Simulation summary

Task: estimate the HSE06 result for CuRu5MoW (Amm2, No. 38) (in the WMoRu5Ag lattice).
Answer: calculated energy gap 0.0 eV